Simulation summary

| Formula | Symmetry | System | Functional | Result |
|---|---|---|---|---|
| LaYO2I2 | P4mm | temperature: 300 | Boltzmann equation in r2SCAN+rVV10 | Tr(κ_L)/3 at room temperature from DFT (r2SCAN) and the Boltzmann transport equation 4.36 W m-1 K-1 |
| NbOI2 | Pmn21 | temperature: 300 | Boltzmann equation in r2SCAN+D4 | Tr(κ_L)/3 at room temperature from DFT (r2SCAN) and the Boltzmann transport equation 10.20 W m-1 K-1 |
| BaAl2S4 | I422 | temperature: 300 | Boltzmann equation in r2SCAN | Tr(κ_L)/3 at room temperature from DFT (r2SCAN) and the Boltzmann transport equation 4.65 W m-1 K-1; r2SCAN phonon thermal conductivity κ_ph in the direction of poorest heat conduction at room temperature 2.13 W m-1 K-1; lattice thermal conductivity anisotropy κ_max/κ_min at room temperature (r2SCAN) 4.5; average frequency-normalised phonon broadening at room temperature at the r2SCAN level 1.7 %; coherence fraction κ_C/(κ_P + κ_C) at room temperature from r2SCAN BTE calculations 3 % |
| ZnGaSbTe | R3m | temperature: 300, grain: 50 | Boltzmann equation in r2SCAN+rVV10 | Tr(κ_L)/3 at room temperature from DFT (r2SCAN) and the Boltzmann transport equation 16.62 W m-1 K-1; κ_L (r2SCAN+vdW, 300 K, grain size 50 nm) 5.5 W m-1 K-1 |
| Y2O2IBr | #99 | temperature: 300 | Boltzmann equation in r2SCAN+rVV10 | Tr(κ_L)/3 at room temperature from DFT (r2SCAN) and the Boltzmann transport equation 5.18 W m-1 K-1; lowest directional κ_L at room temperature (r2SCAN, phonon BTE) 0.68 W m-1 K-1; κ_L,max/κ_L,min (r2SCAN+vdW, 300 K) 11.0; mode-averaged phonon linewidth normalized by frequency at room temperature in r2SCAN with van der Waals corrections 1.8 %; coherence fraction κ_C/(κ_P + κ_C) at room temperature from r2SCAN BTE calculations 2 % |
| PuBr3-type dysprosium(III) chloride | - | - | Boltzmann equation in r2SCAN+rVV10 | Tr(κ_L)/3 at room temperature from DFT (r2SCAN) and the Boltzmann transport equation 3.18 W m-1 K-1; lowest directional κ_L at room temperature (r2SCAN, phonon BTE) 0.93 W m-1 K-1; coherence fraction κ_C/(κ_P + κ_C) at room temperature from r2SCAN BTE calculations 4 %; mode-averaged phonon linewidth normalized by frequency at room temperature in r2SCAN with van der Waals corrections 2.8 %; κ_L,max/κ_L,min (r2SCAN+vdW, 300 K) 5.8 |
| LuSI | #59 | temperature: 300 | Boltzmann equation in r2SCAN+rVV10 | Tr(κ_L)/3 at room temperature from DFT (r2SCAN) and the Boltzmann transport equation 3.09 W m-1 K-1; lowest directional κ_L at room temperature (r2SCAN, phonon BTE) 0.57 W m-1 K-1; κ_L,max/κ_L,min (r2SCAN+vdW, 300 K) 8.8; mode-averaged phonon linewidth normalized by frequency at room temperature in r2SCAN with van der Waals corrections 1.4 %; coherence fraction κ_C/(κ_P + κ_C) at room temperature from r2SCAN BTE calculations 2 % |
| NbSeCl | P63mc | temperature: 300 | Boltzmann equation in r2SCAN+D4 | Tr(κ_L)/3 at room temperature from DFT (r2SCAN) and the Boltzmann transport equation 28.56 W m-1 K-1; lowest directional κ_L at room temperature (r2SCAN, phonon BTE) 1.68 W m-1 K-1; coherence fraction κ_C/(κ_P + κ_C) at room temperature from r2SCAN BTE calculations 0.0 % |
| LiTcN2 | #194 | temperature: 300 | Boltzmann equation in r2SCAN | Tr(κ_L)/3 at room temperature from DFT (r2SCAN) and the Boltzmann transport equation 55.57 W m-1 K-1 |
| LiGe2As3 | #9 | temperature: 300, grain: 50 | Boltzmann equation in r2SCAN | Tr(κ_L)/3 at room temperature from DFT (r2SCAN) and the Boltzmann transport equation 8.81 W m-1 K-1; lowest directional κ_L at room temperature (r2SCAN, phonon BTE) 7.84 W m-1 K-1; lattice thermal conductivity anisotropy ratio κ_max/κ_min at room temperature (BTE, r2SCAN) 1.27; r2SCAN Boltzmann-equation mean phonon linewidth relative to frequency at room temperature 0.9 %; coherence fraction κ_C/(κ_P + κ_C) at room temperature from r2SCAN BTE calculations 1 %; r2SCAN lattice thermal conductivity at room temperature for a grain size of 50 nm 3.2 W m-1 K-1 |
| SrGa4As4 | P-3m1 | temperature: 300, grain: 50 | Boltzmann equation in r2SCAN | Tr(κ_L)/3 at room temperature from DFT (r2SCAN) and the Boltzmann transport equation 10.68 W m-1 K-1; lowest directional κ_L at room temperature (r2SCAN, phonon BTE) 9.10 W m-1 K-1; lattice thermal conductivity anisotropy ratio κ_max/κ_min at room temperature (BTE, r2SCAN) 1.26; r2SCAN Boltzmann-equation mean phonon linewidth relative to frequency at room temperature 0.8 %; coherence fraction κ_C/(κ_P + κ_C) at room temperature from r2SCAN BTE calculations 1 %; r2SCAN lattice thermal conductivity at room temperature for a grain size of 50 nm 5.2 W m-1 K-1 |
| lithium monouranate | #12 | temperature: 300 | Boltzmann equation in r2SCAN | Tr(κ_L)/3 at room temperature from DFT (r2SCAN) and the Boltzmann transport equation 13.06 W m-1 K-1; coherence fraction κ_C/(κ_P + κ_C) at room temperature from r2SCAN BTE calculations 2 % |
| SrPtRh2O6 | Cmcm | temperature: 300 | Boltzmann equation in r2SCAN | Tr(κ_L)/3 at room temperature from DFT (r2SCAN) and the Boltzmann transport equation 20.98 W m-1 K-1 |
| RbK2InP2 | Ibam | temperature: 300 | Boltzmann equation in r2SCAN+rVV10 | Tr(κ_L)/3 at room temperature from DFT (r2SCAN) and the Boltzmann transport equation 0.80 W m-1 K-1 |
| Er3GaS6 | #36 | temperature: 300 | Boltzmann equation in r2SCAN | Tr(κ_L)/3 at room temperature from DFT (r2SCAN) and the Boltzmann transport equation 3.18 W m-1 K-1; lowest directional κ_L at room temperature (r2SCAN, phonon BTE) 2.57 W m-1 K-1; lattice thermal conductivity anisotropy ratio κ_max/κ_min at room temperature (BTE, r2SCAN) 1.38; average frequency-normalised phonon broadening at room temperature at the r2SCAN level 1.6 %; off-diagonal share of κ_lat at room temperature with the r2SCAN meta-GGA 7 % |
| KZnP | #194 | temperature: 300 | Boltzmann equation in r2SCAN | Tr(κ_L)/3 at room temperature from DFT (r2SCAN) and the Boltzmann transport equation 6.34 W m-1 K-1 |